With HSE, we obtain for the (010) facet of NbAgRb2S4 [Fddd, orthorhombic] (13.5 Å film) an ionization potential (IP) of 5.43 eV. Calculations on Zn4CdMgS6 [R3, rhombohedral] with HISS yield a calculated widest band gap in the vicinity of the Fermi level of 3.812 eV and a calculated HOMO-LUMO gap of 3.812 eV. With r²SCAN, we obtain for a neutral Se-on-Au antisite defect (6-fold site) in AuScOSe [P21, monoclinic] (32-atom cell) (remark: doubtful: the cell, or its vacuum, may be too small for this result) a net μ_spin per cell of 0.331 μB and a maximum local spin moment of 0.078 μB. With r²SCAN, we obtain for a neutral Sn monovacancy (site 1 of 2) in β-SnLi (24-atom cell, Li-rich) an E_f of 0.36 eV. With DFT-LDA, we obtain for Al incorporated on the Zn sublattice in ZnHgSe2 [P-4m2, tetragonal] (1 in 8) (remark: doubtful: it includes the strain energy of another functional's geometry) a substitution energy E_sub of -0.14 eV. With r2SCAN-L, we obtain for Mg3IrZn8 [Cm] an electronic density of states near the Fermi level (within about 0.4 eV) of 0.224 states/eV per atom. With vdW-DF3-opt1, we obtain for AgAuLiPO4 [I-4] (remark: doubtful: the cell and its end members may not have kept one structure) a mixing energy relative to Ag2LiPO4 and Au2LiPO4 in the I-4 structure of 2.705 meV/atom. With r²SCAN, we obtain for Na incorporated on the Ca sublattice in rutile-type CaCl2 (1 in 8) a lattice parameter a of 6.416 angstrom, a c lattice constant of 4.152 angstrom, an average nearest-neighbor distance at the 6-coordinate dopant site of 2.780 angstrom and a ΔV/V (per-atom volumes) of 0.063 %. Calculations on the (010) facet of Bi2In2Ba2P [C2/m, monoclinic] (4.3 Å film) with HISS yield an electronic density of states near the Fermi level (within about 0.2 eV) of 0.516 states/eV per atom. With HSE, we obtain for I incorporated on the Se sublattice in a sheet of ZrSeTe (1 in 12) (remark: doubtful: it includes the strain energy of another functional's geometry) a substitution energy E_sub of 0.69 eV. With HSE, we obtain for a neutral Y-on-Sc antisite in YScAl2N4 [C2/m] (32-atom cell) a calculated widest band gap in the vicinity of the Fermi level of 1.835 eV and a calculated HOMO-LUMO gap of 1.835 eV. With SevenNet-l3i5+D3(BJ) (machine-learned potential), we obtain for ZnHg2Cd2S5 [I-4m2, tetragonal] a bulk modulus B_0 of 60 GPa. Calculations on the (10-10) surface of Ca3RhIn3Ge2 [P-62m] (19.0 Å film) with HSE yield a calculated band gap of 0.00 eV. Calculations on the (100) facet of Y5TeSe5 [C2/m, monoclinic] (12.2 Å film) with r2SCAN+SOC yield an electronic density of states near the Fermi level (within about 0.2 eV) of 0.398 states/eV per atom. Calculations on the (010) facet of KRbSe5 [Cm, monoclinic] (16.8 Å film) with GGA-PBEsol yield a surface energy σ of 0.26 J/m^2. Calculations on Ni6YGe6 [P6/mmm, hexagonal] with GGA-PBEsol yield a bulk modulus B_0 of 156 GPa. With GGA-PBEsol, we obtain for the (11-20) facet of GaZnTa4C2 [P-6m2, hexagonal] (6.2 Å film) a WF of 3.79 eV. Calculations on the (110) facet of Al4Ni [I4/mmm, tetragonal] (7.8 Å film) with GGA-PBEsol yield a WF of 4.55 eV. Calculations on the (11-20) facet of Al2CuNi [R3m, rhombohedral] (5.5 Å film) with HSE yield a calculated band gap of 0.00 eV. With r²SCAN, we obtain for the (100) facet of NiCu2AsS4 [I-42m, tetragonal] (7.8 Å film) a mean distance to the closest neighbouring atom of 2.213 angstrom, a distance between the top and bottom atomic planes of the slab of 7.881 angstrom and a shortest interatomic contact of 2.145 angstrom. Calculations on the (001) surface of SrOsO3 [C2/m] (4.1 Å film) with r2SCAN+rVV10 yield a calculated band gap of 0.33 eV. Calculations on a neutral Pt monovacancy (next to 2 Pd, 8 Pt and 2 Ru) in PdPt6Ru [P4/mmm, tetragonal] (32-atom cell) with HSE yield an electronic density of states near the Fermi level (within about 0.4 eV) of 0.916 states/eV per atom. Calculations on a neutral Hg-on-Zn antisite defect (site 2 of 2) in Zn2Hg3MgS6 [Cm, monoclinic] (36-atom cell) with GGA-PBEsol yield a calculated widest band gap in the vicinity of the Fermi level of 0.605 eV and a calculated HOMO-LUMO gap of 0.605 eV. Calculations on Ag incorporated on the Mo sublattice in Mo2WTiSi8 [P4/mmm, tetragonal] (1 in 8) with GGA-PBEsol yield an electronic density of states near the Fermi level (within about 0.4 eV) of 0.258 states/eV per atom.